DFT results

With r2SCAN meta-GGA, we obtain for CaPtAs2 (Cmcm, no. 63) (remark: doubtful: it includes the strain energy of another functional's geometry) an energy of formation of -0.84 eV/atom.

With MS-PBEl, we obtain for C7Si5 (Pm, no. 6) an energy of formation of 0.50 eV/atom.

In experiments on Ag2Cr2O7 (P-1), the formation enthalpy is -1218 kJ/mol (298 K). Calculations on Ag2Cr2O7 (C2/m) with DFT (PBEsol) yield an energy of formation of -1.34 eV/atom.

With DFT (PBEsol), we obtain for Ag2SrO2 (P-3m1, no. 164) an energy of formation of -1.06 eV/atom.